Q: What does r2SCAN meta-GGA give for Ga substituting for Si at the Si(001)/SiO2 interface (graded model) (1.69·10¹⁴ at./cm²) (remark: includes band bending; an idealized interface; this method failed its lab check)?
A: The dopant-induced potential step at the SiO2/Si interface (positive when SiO2 bands rise relative to Si) is 0.44 eV.

Task: estimate the r2SCAN+rVV10 result for the TiB2 (10-11)/MgAl2C2 (0001) interface.
Answer: minimum interfacial distance 1.60 Å and interfacial dipole energy 1.10 eV

Task: estimate the r2SCAN+rVV10 result for the Nb (110)/CsAgO (101) interface (remark: this method failed a lab check: work of separation).
Answer: work of separation 2.00 J/m2

Task: estimate the r2SCAN+rVV10 result for the Ca (100)/LaCuOS (102) interface.
Answer: minimum interfacial distance 2.20 Å and interfacial dipole energy 0.51 eV

Q: What does a dielectric-dependent hybrid+SOC give for the β-AlIn0.5Ga0.5O3/β-(Al0.25Ga0.75)2O3 heterojunction grown on β-AlIn0.25Ga0.75O3(−201)?
A: The conduction-band offset (β-(Al0.25Ga0.75)2O3 minus β-AlIn0.5Ga0.5O3) is 0.083 eV, the theoretical bandgap of β-AlIn0.5Ga0.5O3 is 5.122 eV and the theoretical bandgap of β-(Al0.25Ga0.75)2O3 is 5.459 eV.

Q: What does r2SCAN+rVV10 with HSE06 band edges give for HgIn (11-20) on HoNiSb (110) (remark: this method failed a lab check: a barrier's change between two metals on one substrate; 4f levels left out)?
A: The n-type Schottky barrier height is 0.22 eV and the p-type Schottky barrier height is 0.19 eV.

Task: estimate the r2SCAN+rVV10 result for P63mc AlN(10-10) on Fm-3m HfN(100) (remark: this method missed its lab check).
Answer: out-of-plane static dielectric constant of the film 7.89

Q: What does r2SCAN with hybrid band edges give for GaN with an a-Al0.6B0.4O1.5 overlayer (remark: a learned potential made the glass)?
A: The hole injection barrier is 1.738 eV.

Task: estimate the r2SCAN+rVV10 result for the Ta2N (11-2-1)/La2O2Se (0001) interface (remark: this method failed a lab check: work of separation).
Answer: work of separation 1.66 J/m2

Q: What does r2SCAN+rVV10 give for the ZrAl3 (001)/cubic ZnS (110) interface (remark: this method failed a lab check: work of separation)?
A: The work of separation is 1.28 J/m2.

Task: estimate the r2SCAN+rVV10 result for the δ-NbN (100)/c-BN (100) interface (remark: this method failed a lab check: work of separation).
Answer: work of separation 2.81 J/m2

Q: What does r2SCAN+rVV10 give for the ZnGeAs2 (100)/AlAs (100) interface, fit 2?
A: The work of separation is 2.27 J/m2, the minimum distance across the interface is 2.43 Å and the dipole at the interface is -0.43 eV.

Q: What does r2SCAN+rVV10 give for CuPd (110) on Ni2B (112)?
A: The work of separation is 3.83 J/m2, the W_ad (capped at 2γ_metal) is 3.83 J/m2, the Young–Dupré contact angle is 16 degrees and the equilibrium interfacial distance d_0 is 1.54 Å.

Q: What does r2SCAN meta-GGA give for the CuS/AlN (0001) interface?
A: The specific interfacial energy is 1.88 J/m2.

Task: estimate the HSE06+SOC result for Al0.75Ga0.25As0.875P0.125/In0.5Al0.5P on GaAs(001).
Answer: conduction-band offset (In0.5Al0.5P minus Al0.75Ga0.25As0.875P0.125) -0.062 eV, valence-band offset (Al0.75Ga0.25As0.875P0.125 minus In0.5Al0.5P) 0.308 eV, theoretical bandgap of Al0.75Ga0.25As0.875P0.125 1.954 eV and theoretical bandgap of In0.5Al0.5P 2.199 eV

Q: What does r2SCAN+rVV10 with HSE06 band edges give for AuSn (0001) on Mg2Ge (111) (remark: this method failed a lab check: a barrier's change between two metals on one substrate)?
A: The n-type Schottky barrier height is 0.04 eV and the p-type Schottky barrier height is 0.39 eV.